The reaction GeH3Cl(g) → GeH3* + Cl* (dissociative adsorption) at two neighbouring rebonded atoms at a step's foot (bare Si and bare Si) on otherwise H-passivated Si(001)-2×1 surface with rebonded SB steps (4.73 nm² supercell) was studied in rev-vdW-DF2//r2SCAN+rVV10 (remark: r2SCAN+rVV10 missed its lab check on barriers; a lower path may exist), where its energy barrier measured from the adsorbed state equals 0.12 eV, its transition state energy with respect to the isolated reactants equals -0.51 eV, its reverse reaction barrier equals 2.41 eV and its overall activation energy, largest rise from any state to a later one equals 0.12 eV.

Within r2SCAN ΔSCF on HSE06 geometries, a Ga atom (bonded to 4 O at 1.81 to 1.95 Å; 3.4 Å from the defect's centre; 3.6 Å into the amorphous InGaZnO4 from the interface) at an O vacancy with 2 N in place of 2 O beside it (charge 0; 1.0 Å into the amorphous InGaZnO4 from the interface) in a stack of amorphous SiO₂ on an amorphous InGaZnO₄ substrate (remark: atoms' shifts narrowly missed their lab check; one small model of the interface; includes a wider rearrangement of the stack) is found to have a Ga 2p core-level shift relative to the same atom in the defect-free structure of 0.17 eV.

Within RPBE on r2SCAN geometries, Re_Al in niobium trialuminide in I4/mmm (most favorable crystallographically distinct site) (remark: not checked against measurements) is found to have a dissolution energy of Re with elemental bulk Re and Al as reference states of 1.98 eV.

Within PBEsol, the Sn impurity on the (110) surface of wolfram in Im3̄m (unreconstructed vicinal (5 4 1̄) surface, steps along [11̄1], terrace width 11.6 Å, one Sn per 8.2 Å of step length, Sn adatom attached to the step) is found to have a vertical distance above the unrelaxed step edge of 0.05 angstrom, a Δx from the unrelaxed step edge (+x towards the lower terrace) of 2.57 angstrom and a nearest Sn–W separation of 2.82 angstrom.

An O atom (neighbours Ga at 1.83 Å (which has 4 O), Zn at 2.05 Å (4 O), In at 2.31 Å (4 O), In at 2.60 Å (6 O); 3.31 Å from the defect) at an O vacancy holding one H (charge 0; as H on metal; the missing O was bonded to 2 In and 1 Ga; nearest metals In at 1.7 Å, In at 2.1 Å, Ga at 2.9 Å, Zn at 3.0 Å and Ga at 3.1 Å) in low-density a-InGaZnO₄ (ρ = 5.53 g/cm³) was studied in HSE06 on r2SCAN geometries (remark: not checked against measurements; a learned potential made the glass; it may ionize in a larger cell; this form is never the stable one in HSE06), where its oxygen-17 isotropic hyperfine coupling (HFC) equals -56.4 MHz, its principal ¹⁷O hyperfine coupling constant of smallest magnitude equals -48.0 MHz, its ¹⁷O hyperfine principal value (intermediate in magnitude) equals -48.1 MHz and its principal value of A(¹⁷O) with the largest magnitude equals -73.3 MHz.

Within r2SCAN, an N dangling bond (backed by two Ga and one Al) near the interface of Si3N4 on the polar faces of Al0.25Ga0.75N (1.1 Å into the Al0.25Ga0.75N from interface 2, the N face, (000-1), of Al0.25Ga0.75N against Si3N4) (remark: one site in one model; the same calculation in HSE06 failed its lab check on Si and SiC) is found to have a thermodynamic charge-state transition energy (0/-1) from the valence band top of Al₀.₂₅Ga₀.₇₅N of 1.08 eV.

Within LAK on r2SCAN geometries, a Zn atom (bonded to 4 O at 1.93 to 2.03 Å) in amorphous GaZnO_x (Ga/Zn = 2/1) (pristine structure from quench run 4) (remark: such values missed their lab check; a learned potential made the glass) is found to have a ⁶⁷Zn NMR quadrupolar coupling parameter C_Q of -14.7 MHz.

Within r2SCAN+rVV10, a gain peak (mostly the O-H stretch of hydrogen-bonded OH bonded to Si; the lower in wavenumber of 2 such) in the infrared difference spectrum (after less before, reacting groups only, field normal to the surface, 20 cm-1 line width) of the step Hf-O-H* + ZnEt2 → Hf-O-ZnEt* + C2H6 (earlier: HfCl4 binds at O-H and loses Cl as HCl, then H2O replaces the grafted group's Cl with OH, releasing HCl (three times)) on (101)-oriented alpha-cristobalite SiO₂ with 4.9 Q3 Si-OH surface sites per nm² (1.6 nm² surface cell) (remark: not checked against measurements; the product may have lower forms) is found to have a height-matched single-line IR intensity gained per simulation cell of 340 km/mol.

Within LDA, anatase TiO₂:Gd,H (1 Gd replacing Ti, 1 interstitial H, 16-formula-unit cell) (lowest-energy configuration found, zero stress, space group P1, axes of the ideal anatase cell with a ≤ b) (remark: not checked against measurements; functionals disagree on whether it's polar; the cell is polar, so this may be a frozen ferroelectric's response; includes local shifts around the defects) is found to have an ionic polarization calculated from formal charges of 1.7 μC/cm².

Within RPBE on r2SCAN geometries, Cr on Ni's site in Ni2Si in Pnma (the lowest of the inequivalent sites) (remark: not checked against measurements) is found to have a dissolution energy of Cr with elemental bulk Cr and Ni as reference states of 0.89 eV.

Within HSE06 ΔSCF on r2SCAN+rVV10 geometries, a C atom (in C4H10Al; bonded to 2 H, C and Al, and to Al of the surface) of reacted AlEt3 (split into C4H10Al (on Al and N) and C2H5 (on Al)) on bare AlN(10-10) (coverage 1.08 per nm²) (remark: its lab check passed, but had no case like this; other products may be lower) is found to have a C 1s binding energy (referenced to the vacuum level of the adsorbate-free surface, calibrated to one measured line) of 289.19 eV.

the gas-phase abstraction Rh(MeCp)(chd) + F → Rh(cyclo[CH2CHCHCHCHCH])(MeCp) + HF (chd: 1,3-cyclohexadiene) was studied in ωB97M-V//ωB97X-D3(BJ) (remark: this method missed its lab check on activation energies), where its enthalpy barrier at 298 K with respect to the free reactants on the doublet potential energy surface equals -157.1 kJ mol⁻¹.

Within r2SCAN, TiO2 in P42/mnm (rutile-type structure, in tension along [100], other stresses relaxed) (remark: past the first instability in r2SCAN; on a coarse k-mesh that may miss the band edges) is found to have an Eg at σ_max(r2SCAN) of 2.10 eV.

Within PBEsol on r2SCAN geometries, an extra Sn atom in amorphous NbN (relaxed from the largest voids, mean over sites) (remark: the same calculation in r2SCAN missed its lab check; a learned potential made the glass; an estimate, as the glass settled further at some sites; the glass settled further at some sites; single hops understate the barrier to diffusion) is found to have an E_sol(TS) of the lowest-barrier hop, ref. bulk Sn of 3.55 eV.

Within HSE06 on r2SCAN geometries, an O atom (bonded to 3 In and 1 Ga; 2.99 Å from the defect) at an O vacancy holding one H (charge +1; as H on metal; the missing O was bonded to 2 In and 2 Ga; nearest metals Ga at 1.8 Å, In at 2.2 Å, Ga at 2.3 Å, In at 2.4 Å and Ga at 3.4 Å) in amorphous InGaO_x (In/Ga = 2/1) (remark: such values missed their lab check; a learned potential made the glass; the structure isn't a minimum in HSE06; the sign means little, as η is near 1) is found to have a C_Q(¹⁷O) of 3.31 MHz.

Within r2SCAN+rVV10//rev-vdW-DF2, SiH3SiHSiH3 adsorbed on Si-terminated C54-TiSi2(111) precovered with 3.9 (Cp) per nm² (1.82 nm² cell) (remark: the same calculation in rev-vdW-DF2 missed its lab check on clean surfaces; the layer rearranges into a higher form than its reference, and a lower one may exist; the layer has a lower arrangement that the search missed) is found to have an energy of formation from SiH₄(g) and H₂(g) of 0.84 eV.

Ga_Sn in dizinc stannate in P4₁22 (using elemental reference phases for the atomic chemical potentials) was studied in rev-vdW-DF2 with HSE06 band edges (remark: not checked against measurements), where its E_form (EF at midgap) equals 0.77 eV and its favoured charge state with the Fermi energy at the middle of the band gap equals -1 e.

Within r2SCAN, an O atom (bonded to 3 In and 1 Zn; 3.00 Å from the defect) at an O vacancy (charge +2; the missing O was bonded to 2 In and 2 Zn; nearest metals Zn at 2.1 Å, In at 2.3 Å, Zn at 2.5 Å, In at 3.0 Å and In at 3.6 Å) in amorphous InZnO_x (In/Zn = 1/1) (remark: such values missed their lab check; a learned potential made the glass; includes a lasting rearrangement of the glass; the sign means little, as η is near 1) is found to have a C_Q(¹⁷O) of 3.38 MHz and an EFG tensor asymmetry of 0.97.

Within PBEsol ΔSCF on HSE06 geometries, an O atom (bonded to 1 Si at 1.72 Å and 2 Al at 1.87 to 1.96 Å; 2.3 Å from the defect's centre; 0.9 Å into the amorphous Al2O3 from the interface at the Si face (0001) of 4H-SiC) at an O vacancy (charge 0; 2.9 Å into the amorphous Al2O3 from the interface at the Si face (0001) of 4H-SiC) in a stack of Al2O3 on 4H-SiC(0001) (remark: atoms' shifts narrowly missed their lab check; one small model of the interface) is found to have an O 1s core-level shift with respect to the mean binding energy in the interior of a-Al₂O₃ without the defect of -0.10 eV, an O 1s initial-state shift with respect to the average binding energy in the interior of the amorphous Al₂O₃ without the defect of 0.53 eV and a final-state term in ΔEB(O 1s), taking the interior mean of the defect-free amorphous Al₂O₃ as zero of -0.63 eV.

A Zn atom (with a share of the trapped electrons; neighbours O at 2.01, 2.05, 2.06 and 2.29 Å; nearest metal Zn at 2.63 Å; 1.67 Å from the defect) at an O vacancy with one H 2.5 Å away (charge -1; as H on metal; the missing O was bonded to 1 In and 3 Zn; the metals nearest to the vacant site are Zn at 1.5 Å, Zn at 1.7 Å, In at 2.1 Å, Zn at 2.1 Å and Zn at 3.1 Å) in amorphous InZnO_x (In/Zn = 1/3) was studied in r2SCAN (remark: not checked against measurements; a learned potential made the glass; it may ionize in a larger cell; metals trap two of the electrons, and in HSE06 such forms are almost never as stable as charge +1; without the cell's charged background, about 0.2 eV higher per unit of positive charge; with the core hole its sign may differ), where its Zn 1s BE shift (initial state only) vs. mean Zn BE of the defect-free film equals 0.71 eV and its initial-state Zn 1s core-level binding energy shift relative to the same atom in the defect-free structure equals 1.13 eV.

Within HSE06+D3(BJ), an O vacancy near the interface between amorphous HfO₂ and monolayer WS₂, HfO₂ on top (d = 3.0 Å from interface 2 into a-HfO₂, local coordination 4 × Hf) (remark: one site in one model) is found to have a net spin magnetic moment in charge state 0 of 0.00 μ_B and a shortest distance between Hf atoms on opposite sides of the vacancy, charge state 0 of 3.22 angstrom.

Within r2SCAN, oxygen vacancy near the a-Y₂O₃/a-SiO₂ interface (d = 0.2 Å from interface 1 into a-SiO₂, first shell 2 Si / 1 Y, EF = EV (a-Y₂O₃), μ ref. O₂ molecule) (remark: one site in one model; not checked against measurements) is found to have a formation energy of the defect with charge q = +1 of 5.59 eV and a formation energy of the defect with charge q = 0 of 5.60 eV.

Within PBEsol on HSE06 geometries, the V_Ge–Fᵢ complex in diamond-cubic germanium in Fd3̄m (at the measured lattice, charge -1, spin 1, about Cs symmetry, nucleus: Ge with 4 Ge at 2.45 Å, 2.45 Å from the atom with the most spin, mean of 2 alike) (remark: the ground state is unsure; probably depends on the cell's size; not a gapped ground state in this method; the isotropic part lacks core polarization) is found to have an a_iso(⁷³Ge) of -5.33 MHz and a uniaxial part (A∥ − A_iso)/2 of the Ge-73 hyperfine tensor of -0.88 MHz.

HfO₂ in the orthorhombic Pbcn structure with 3.12% Mg and 3.12% W substitution on the cation sublattice (stress-free, Hf₃₀MgWO₆₄ SQS supercell, one configuration) was studied in r2SCAN (remark: not checked against measurements), where its energy referenced to the polar Pca21 structure equals 3.0 meV per formula unit.

a •O≡Hf3 center near the interface of a-HfO₂ with single-layer MoS₂ (1.4 Å into the amorphous HfO2 from interface 2, total charge 0, reaction: O-H + H′2 → O-H′ + HH′) was studied in RPBE (remark: one path at one site in one model; more than one step, with one saddle converged; not checked against measurements), where its transition state (TS) energy with the non-interacting neutral passivated defect and H₂ gas molecule as the reference equals 1.84 eV.

A Si atom (bonded to 2 H and 2 Cl) of intact adsorbed SiH2Cl2 on bare amorphous Al2O3 (coverage 0.90 per nm²) was studied in r2SCAN ΔSCF on r2SCAN+rVV10 geometries (remark: its lab check passed, but had no case like this; one small patch, and a learned potential made the glass; at best metastable, as a reacted form is lower), where its Si 2p3/2 binding energy (referenced to the vacuum level of the adsorbate-free surface, calibrated to one measured line) equals 108.80 eV.

An In atom (bonded to 6 O; 2.25 Å from the defect) at an O vacancy (charge +2; the missing O was bonded to 2 In, 1 Ga and 1 Zn; nearest metals In at 2.3 Å, In at 2.3 Å, Ga at 2.3 Å, Zn at 2.4 Å and Ga at 3.6 Å) in amorphous multicomponent oxide with In, Ga and Zn cations in a mole ratio of 3:2:1 was studied in HSE06 on r2SCAN geometries (remark: such values missed their lab check, which had only other elements; a learned potential made the glass; includes a lasting rearrangement of the glass), where its C_Q(¹¹⁵In) equals 118 MHz.

Within transition-state theory on RPBE with PBEsol's prefactor, Rh adatom at a close-packed Nb(110) step (remark: the same calculation in r2SCAN+rVV10 missed its lab check on barriers; the slab's magnetism may be an artefact) is found to have a hop-over (roll-over) step-descent rate per path at 25 °C of 5.1e-09 s⁻¹, a hop-over (roll-over) step-descent rate per path at 100 °C of 6.7e-05 s⁻¹, a hop-over (roll-over) step-descent rate per path at 250 °C of 3.3 s⁻¹ and a hop-over (roll-over) step-descent rate per path at 400 °C of 1300 s⁻¹.

An N atom (in C9H17N2Zr; bonded to 2 C and Zr) of the adsorbed product of the step O-H* + ZrCp(NMe2)3 → O-Zr(C5H5)(NMe2)2* + HNMe2 on hydroxylated monoclinic ZrO2(001), with 7.5 bridging OH per nm² (coverage 0.93 per nm²) was studied in r2SCAN on r2SCAN+rVV10 geometries (remark: the product may have lower forms), where its initial-state Bader charge of N (no core hole) equals -1.24 e, its final-state partial charge on N from Bader analysis, including the charge of the core hole equals -1.20 e and its adsorbate Bader electron gain in the core-hole state (overstates charge transfer) equals 0.18.

[Ru(C₂H₃O₂)₂(OH)(H₂O)₃]⁰(aq) (octahedral, doublet, ligand bound by 2 carboxyl O; ligand, in any protonation state: acetate) was studied in B3LYP-D4/C-PCM with no outer waters, where its shortest Ru–O bond distance to the ligand's carboxyl O equals 2.028 angstrom, its maximum Ru–O(carboxyl) bond distance equals 2.066 angstrom, its length of the Ru–O(H) bond equals 1.934 angstrom, its shortest Ru–Ow bond distance equals 2.103 angstrom and its maximum Ru–O(water) bond length equals 2.127 angstrom.

The F_O–V_O complex in zircon-type ZrSiO₄ (charge -2, spin 1/2, about Cs symmetry, nucleus: Zr with 6 O at 2.11 to 2.33 Å and 1 F at 2.26 Å, 3.38 Å from the atom with the most spin) was studied in DD-PBE0 on HSE06 geometries, where its Voronoi spin population of the atom equals 0.020 electrons.

Within rev-vdW-DF2, the reaction SiH2I2* → SiH2I* + I* on Si-terminated IrSi(011) (axes b < a < c) precovered with 4.4 PF3 per nm² (supercell area of 1.57 nm²) (remark: not checked against measurements; an adsorbed state may be short-lived) is found to have a reaction energy with each species adsorbed separately of -0.23 eV.